compound & symmetry & case & theory & remark & result \\
\hline
Mn2Fe3Al4 & P1 & - & DFT (r2SCAN) & - & E_f -0.23 eV per atom \\
AsF6In(10-11) & R-3, rhombohedral & - & DFT (r2SCAN) & perhaps lowered by a distortion & surface energy per unit area 0.58 J/m^2 \\
pyrochlore Bi2Sn2O7 & Fd-3m & - & HSE06 with spin-orbit coupling where it matters, over all directions & - & electron effective mass m* 0.48 mₑ \\
Ba3Rh(CN)3 & P63/m & - & r2SCAN+rVV10 & - & net spin moment 0.00 μ_B/atom \\
BTaW(150) & Cmcm, orthorhombic & - & DFT (r2SCAN) & - & work function 4.79 eV \\
SrB4 & P4/mbm & (221) surface & r2SCAN+rVV10 & - & surface energy per unit area 1.86 J/m^2 \\
Ni2V2O7 & P21/c & (10-1) surface, on: anion & r2SCAN+U & - & ΔE_H* (anion site) -0.52 eV \\
BiPr2Sn3(131) & Cmmm, orthorhombic & - & DFT (r2SCAN) & - & surface energy per unit area 0.76 J/m^2 \\
Ag4Cd3Sn(010) & Pmma, orthorhombic & - & DFT (r2SCAN) & - & surface energy per unit area 0.64 J/m^2 \\
hardystonite (Ca2O7Si2Zn) & - & - & DFT (r2SCAN) & - & surface V_O formation energy 5.28 eV \\
ordered SiTe0.875S0.125 & P-1, triclinic & - & hybrid DFT (HSE06) & - & calculated band gap 0.47 eV \\
Ge15MoO48Sr16 & Fm-3m, cubic & - & r2SCANh & the magnetic order is undecided & largest local moment 1.04 μB; magnetisation μ_0M 0.03 T \\
BaMg6Zn4 & P-6m2, hexagonal & - & DFT (r2SCAN) & - & crystallographic density D_x 3.77 g/cc; energy above the convex hull of competing phases 9 meV atom⁻¹; energy of cohesion 1.80 eV per atom; DOS at E_F 0.39 per eV per atom \\
ordered Hf0.875Zr0.125O2 & I-4m2, tetragonal & - & r2SCAN0 & - & E_f -3.83 eV per atom \\
AlO32Sn15 & Fmmm, orthorhombic & - & DFT-PBEsol & - & modulus of elasticity in shear 89 GPa; elastic modulus 231 GPa \\
SrInReO6 & P-31c & (0001) surface & DFT (r2SCAN) & may be polar & surface energy per unit area 1.34 J/m^2 \\
CoNiY & Imma, orthorhombic & - & DFT (r2SCAN) & - & volume per atom 15.3 Å³/atom \\
BiCaClO2 & P21/m, monoclinic & - & DFT (r2SCAN) & - & calculated band gap 4.00 eV \\
ZnSnC8O8N12H20Cl4 & P-1, triclinic & - & HSE06+D3 & - & E_f -0.69 eV per atom \\
Ag2GaAlO4 & P-3m1 & - & hybrid DFT (HSE06) & - & calculated minimum direct band gap 3.84 eV; crystallographic density D_x 6.78 g/cc; energy above the convex hull of competing phases 9 meV atom⁻¹ \\
Cd2HgSeTe2 & Cmc21, orthorhombic & - & r2SCAN+rVV10 & - & E_f -0.44 eV per atom \\
D024 TiPd3 & P63/mmc & - & DFT (r2SCAN) & - & bulk modulus B 198 GPa \\
Mg3AuAl3Ge2 & P-62m & - & DFT (r2SCAN) & - & bulk modulus B 83 GPa \\
CuMg2GaS4 & Pmn21 & - & hybrid DFT (HSE06) & - & calculated band gap 3.04 eV \\